rutile SnO2 [P4_2/mnm, #136], Zn dopant on a Sn site next to a Sb dopant on a Sn site (Zn_Sn–Sb_Sn), charge 0, spin 1/2, about Cs symmetry, nucleus: Sb with 6 O at 1.94 to 2.03 Å, part of the defect, 4.99 Å from the atom with the most spin
functional: hybrid DFT (HSE06)
remark: the isotropic part lacks core polarization
isotropic ¹²¹Sb hyperfine coupling constant: 0.33 MHz
¹²¹Sb dipolar hyperfine coupling T (A∥ = a_iso + 2T): 0.15 MHz